Task: estimate the binary-encounter-Bethe (BEB) theory on G0W0 levels//ωB97X-D3(BJ) result for gaseous AuS (name: gold monosulfide) (remark: not checked against measurements).
Answer: electron-impact TICS at 10 eV 0.200 Å², electron-impact TICS at 12 eV 0.965 Å², electron-impact TICS at 15 eV 2.68 Å², electron-impact TICS at 20 eV 5.15 Å², electron-impact TICS at 30 eV 8.22 Å² and electron-impact TICS at 50 eV 10.4 Å²